Simulation summary

1. YSc2Pd4Zn (R-3m), Zn-site Ga, 1/4 substitution: r²SCAN lattice constant a 4.591 Å, lattice constant c 23.70 Å, mean distance from the doped site to its 14 nearest neighbours 2.933 Å, change in volume per atom 0.208 %
2. VHfTaC3 (I4mm), (100) surface, 4.7 Å film: HISS+SOC (remark: doubtful: it includes the strain energy of another functional's geometry) surface energy 3.60 J/m²
3. La5AgS8 (I-4), neutral Ag-on-La antisite defect (site 2 of 2), 28-atom supercell, referenced to the pure elements: BLYP (remark: doubtful: it includes the strain energy of another functional's geometry) formation energy 6.34 eV
4. Li3AlGa2O6 (Cm): r²SCAN volume 10.5 Å³ per atom
5. CsRbBr2F2 (I4mm): r2SCAN+D3(BJ) calculated band gap 2.73 eV
6. La3YO6 (P-6m2), neutral Y-on-La antisite (site 2 of 3), 30-atom cell, from the pure elements: LDA (remark: doubtful: it includes the strain energy of another functional's geometry) formation energy 0.07 eV
7. Mo2NiAl5 (P4/mmm), neutral Ni-on-Al antisite defect (next to 8 Al and 4 Mo), 32-atom supercell: HSE density of states within about 0.4 eV of the Fermi level 0.452 states/eV per atom
8. Sr2ScBiO6 (R-3), (11-20) surface, 11.6 Å film: HSE electron affinity 4.01 eV
9. Sr2AgGa4Ge3 (C222), Al substituting for Ge (4-fold site), 1 in 9: r²SCAN lattice constant a 6.417 Å, lattice constant b 6.482 Å, lattice constant c 10.41 Å, mean distance from the doped site to its 4 nearest neighbours 2.621 Å, change in volume per atom -0.428 %
10. silicon mononitride (SiN) (Pnnm): MS-B86bl median energy of the optical transitions 8.262 eV
11. Hf3NbAl8 (Cm), Si substituting for Al (site 2 of 4), 1 in 24: WC density of states within about 0.4 eV of the Fermi level 0.451 states/eV per atom
12. CuPS(010) (Pnma), thickness t = 7.1 Å: HSE calculated smallest direct gap 0.202 eV